Simulation summary

CoSi [#198], free-standing [100] nanowire (d = 0.65 nm), 14 atoms per unit cell, composition Co7Si7 by PBEsol on rescaled r2SCAN geometries (remark: partly reconstructed from the ideal cut) => density of states at the Fermi level 0.824 states/(eV atom)
boron-doped wurtzite Al0.67Sc0.33N (8.33% of cation sites), (0001) film, +1% epitaxial strain, one Al28Sc16B4N48 SQS supercell, single-domain state by r2SCAN+rVV10 (remark: this method missed its lab check) => out-of-plane d33,f of a substrate-clamped film 14.36 pm/V
gaseous SiF3(NH2), name: aminotrifluorosilane by PBE0-D3(BJ)//ωB97X-D3(BJ) (remark: not checked against measurements; the ion is at best metastable) => anion VDE 1.78 eV
missing oxygen atom in amorphous Ga-Zn oxide with an Ga-to-Zn atomic ratio of 1:5, independent structural model 3 with 150 atoms by HSE06 (relaxed in HSE06) + transition-state theory with r2SCAN prefactors (remark: a learned potential made the glass; not checked against measurements) => log₁₀ D_q (cm² s⁻¹), q = +2, at 100 °C -26.0, log₁₀ D_q (cm² s⁻¹), q = +2, at 200 °C -20.9, log₁₀ D_q (cm² s⁻¹), q = +2, at 300 °C -17.6, log₁₀ D_q (cm² s⁻¹), q = +2, at 400 °C -15.3
vacuum-separated ZrO2 (100) slab containing 8 cation planes and constructed from the tetragonal structure (space group P42/nmc), uncapped and unpassivated, modeled in a 1×2 cell, hkl referred to a 3.6 × 3.6 × 5.2 Å unit cell by r2SCAN+rVV10 (remark: not checked against measurements; it may have no barrier to the lower form; only metastable) => average bond distance in metal layer 7 counting from the face with the higher vacuum energy 2.149 angstrom, average bond distance in metal layer 8 counting from the face with the higher vacuum energy 2.124 angstrom
amorphous SiN:H network in which H makes up 20% of the atoms (Si44N62H26 cell), one CO molecule, one cell's bottleneck, 9 Si/9 N ring, center 1.87 Å from nearest undisplaced glass atom, min. contact C–H 1.84 Å by transition-state theory on r2SCAN+rVV10 (remark: not checked against measurements; the glass is a bond-switching model; for the intact gas, which may also react with the glass; uncertain by an order of magnitude or more; a real film may be far more permeable) => log₁₀[P/(mol m⁻¹ s⁻¹ Pa⁻¹)] (that cell, dilute gas, 25 °C) -33.0, log₁₀[P/(mol m⁻¹ s⁻¹ Pa⁻¹)] (that cell, dilute gas, 200 °C) -26.7, log₁₀[P/(mol m⁻¹ s⁻¹ Pa⁻¹)] (that cell, dilute gas, 400 °C) -23.4
aqueous cleavage of the Si-N bond of Si(NH2)3-NH2 (a cluster model of silicon nitride) by NH2OH (by its O), plus 3 explicit H2O, etchant conc. 1 M, proceeding associatively by r2SCAN-D4/SMD//B3LYP-D4 (remark: this method missed its lab check; the change with temperature is unreliable; ωB97M-V's Si-N barriers are far below those from measured etch rates) => log10 of the per-bond transition state theory rate in s⁻¹ at 80 °C in 1 M etchant 3.8
gaseous TiCl2Br2, name: dibromodichlorotitanium by CCSD(T)//ωB97X-D3(BJ) => vertical IP 10.87 eV
Pca2₁ HfO2 with 9.38% Pb on cation sites, compensated by vacancies on 4.69% of O sites, zero stress, single Hf29Pb3O61 SQS cell, homogeneous polarization switching with polar and spacer layers interchanged by GGA-PBEsol (remark: the same calculation in r2SCAN+rVV10 missed its lab check; real films switch at far lower fields) => intrinsic coercive field from max. dE/dP along the path, forward switching 8.7 MV/cm, E_c (intrinsic, max. path slope, backward) 4.1 MV/cm
bare W(110) surface versus an amorphous Si3N4 surface with 4.3 NH2 per nm² and 4.3 NH per nm², initial uptake of SiH2I2 with no inhibitor, precursor supplied at 10 Pa by transition-state theory on optB88-vdW//r2SCAN+rVV10 (no better than guessing on published processes) (remark: r2SCAN+rVV10 missed its lab check on sticking probabilities; first steps on ideal surfaces, not a film's selectivity; one patch of a glass that a learned potential made; the slab has a lower form; this approach missed its lab check on selectivity; uptake on W(110) may be too high) => log10 of the uptake rate ratio of W(110) to Si3N4 at 250 °C 1.0, log10 of the uptake rate ratio of W(110) to Si3N4 at 400 °C 2.1, log10 of the uptake rate ratio of W(110) to Si3N4 at 550 °C 2.7
O vacancy near the interface of a HfO2 and SiO2 bilayer on Si(001), HfO2 outermost, 0.1 Å into the amorphous SiO2 from interface 2, the first interface of SiO2 with HfO2, at a site bonded to 2 Hf + 1 Si by HISS (remark: one site in one model; not converged with the cell's size; the same calculation in HSE06 missed its lab check) => energy of the +2/0 charge transition level above the valence-band maximum of silicon 0.50 eV
gas-phase ion-pair formation e⁻ + FeCp(OH) → FeCp⁺ + OH⁻ + e⁻ by PBE0-D3(BJ)//ωB97X-D3(BJ) (remark: not checked against measurements) => E_th (thermochemical, 0 K) 9.41 eV
Al3Sc [#221], unsupported (111) film with a thickness of 0.94 nm, made, 4-layer slab at 300 K, current in the [10-1] direction, from site projections within atomic spheres by r2SCAN meta-GGA => proportion of the total ballistic conductance G_bal on the Al and Sc atoms of plane 1 from the top 24.8 %, proportion of the total ballistic conductance G_bal on the Al and Sc atoms of plane 2 from the top 25.2 %
gas-phase dissociation Ir(CO)(PMe3)⁺ → Ir(CO)⁺ + PMe3 by ωB97M-V//ωB97X-D3(BJ) (remark: not checked against measurements; includes a large, rough spin-orbit shift) => energy change on dissociation at 0 K 3.91 eV
wurtzite GaN with Mg on 8.33% of the cation sites and Ti on 8.33% of the cation sites, (0001) film at +2% biaxial strain, one quasi-random Ga40Mg4Ti4N48 cell by r2SCAN+rVV10 (remark: not checked against measurements) => lattice parameter a 3.268 angstrom, lattice constant c 5.109 angstrom
a-InGaZnO4 at a low density of 5.53 g/cm³, In atom (neighbours O at 2.09, 2.15, 2.21 and 2.32 Å; nearest metal Ga at 3.00 Å; 2.01 Å from the defect) with the most spin in its sphere at an O vacancy (charge +1; the missing O was bonded to 2 In and 1 Ga; nearest metals In at 2.0 Å, In at 2.2 Å, Ga at 2.8 Å, Zn at 3.8 Å and Zn at 4.0 Å) by r2SCAN meta-GGA (remark: not checked against measurements; a learned potential made the glass; this method's Ga and In couplings were 30 to 70% too small in two measured radicals; the isotropic part lacks core polarization; this form is never the stable one in HSE06) => ¹¹⁵In hyperfine tensor average (A_xx + A_yy + A_zz)/3 3572 MHz, ¹¹⁵In HFCC (smallest-magnitude principal component) 3489 MHz, principal ¹¹⁵In hyperfine coupling constant of intermediate magnitude 3496 MHz, largest-magnitude principal value of the ¹¹⁵In hyperfine tensor 3732 MHz